| crystal | case | functional | remark | Al-O distance in the transition state (breaking bond) [Å] | magnitude of the transition state's imaginary frequency (rigid slab) [cm-1] | net Bader charge on the adsorbate in the transition state [e] | zero-point correction to the forward barrier [eV] |
|---|---|---|---|---|---|---|---|
| reaction Al(hfac)I* → AlI* + hfac* on Al/Cu-terminated η2-CuAl(001) (axes b < c < a) | hfac: hexafluoroacetylacetonate | rev-vdW-DF2 | the barrier may be too low, as DFT didn't follow the whole path | 3.74 | 8 | -2.14 | -0.04 |